With rev-vdW-DF2, we obtain for the band of the symmetric Si-H stretch of SiH3 bonded to Si (2 modes per cell) at the reacting site after the step Si2H6(g) → SiH3* + SiH3* (at an adatom and the nearest rest atom (bare Si and bare Si)) on clean Si(111)-2×2 with adatoms (1.5 nm² surface cell) (remark: not checked against measurements; the product may have lower forms) a surface-normal component of the infrared intensity per cell of 54 km/mol.
With GGA-PBEsol, we obtain for the band of the Si-O stretch of OH bonded to Hf and Si (mixed with the motion of the slab's own bonds; one mode per cell) at the reacting site after the step Hf-O-H* + HfCl4 → Hf-O-HfCl3* + HCl (earlier: HfCl4 binds at O-H and loses Cl as HCl, then H2O replaces the grafted group's Cl with OH, releasing HCl (three times)) on (101)-oriented alpha-cristobalite SiO2 with 4.9 Q3 Si-OH surface sites per nm² (1.6 nm² surface cell) (remark: not checked against measurements; the product may have lower forms; less sure, as it couples to atoms that were held) a surface-normal component of the infrared intensity per cell of 1.0 km/mol.